According to r2SCAN meta-GGA, monoclinic Mg₈Rh₂Pt (C2/m) has a nearest-neighbour Mg–Rh distance of 2.64 Å and a nearest-neighbour Mg–Pt distance of 2.73 Å.

According to r2SCAN meta-GGA, AlB2-type ThNi₂ has a spectral width of the hyperbolic regime of 0.00 eV and an average interband ε₂ between 800 and 2500 nm of 36.

According to r2SCAN+rVV10, rhombohedral NaAm₃I₈ (R3̄m) has a ħω_p of 0.63 eV, a Fermi-surface rms average of v_F of 0.91 ×10⁵ m/s, a product of electrical resistivity ρ and carrier mean free path λ of 118 ×10⁻¹⁶ Ω m², a minimum plasma energy ħω_p of 0.21 eV, a maximum Drude plasma frequency of 0.76 eV and a ρλ product along the best axis of 82.8 ×10⁻¹⁶ Ω m².

At the HSE06 hybrid DFT level, tetragonal CaCuO₂ (P4/mmm) shows a computed band gap of 2.4 eV. In the lab, it shows a band gap of 1.5 eV.